Calculations on S substituting for Al at the Σ5 (310)[001] symmetric tilt grain boundary in L12 Al3Sc (substituting on the most compressed Al site, one solute atom per 1.06 nm²) with r2SCAN (remark: not checked against measurements) yield an impurity segregation energy with respect to a substitutional lattice site in bulk Al$_3$Sc (negative if bound) of -1.23 eV.